Calculations on an In atom (with a share of the trapped electrons; neighbours O at 2.15, 2.27 and 2.28 Å; nearest metal In at 3.06 Å; 2.64 Å from the defect) at interstitial H (charge -1; as a hydroxyl; nearest metals Ga at 2.3 Å, Zn at 2.4 Å, In at 2.6 Å, Zn at 2.9 Å and In at 3.0 Å) in low-density a-InGaZnO4 model with ρ = 4.75 g·cm⁻³ with LAK ΔSCF on r²SCAN geometries (remark: not checked against measurements; a learned potential made the glass; metals trap two of the electrons, and in HSE06 such forms are almost never as stable as charge +1; without the cell's charged background, about 0.2 eV higher per unit of positive charge) yield a core-level In 3d binding-energy shift (relative to its element's mean in the defect-free film) of -0.54 eV.